formula  method  d<sub>TS</sub>(C–C) of the breaking bond [Å]  TS imaginary mode frequency with a frozen slab (absolute value) [cm^-1]  net atomic Bader charges summed over the adsorbate in the transition state [e]  ZPE correction to E<sub>a</sub>,fwd [eV]
dissociation of adsorbed CCHCHC into 2 adsorbed CHC on Ru(10-11)  rev-vdW-DF2  2.02  596  -1.23  -0.13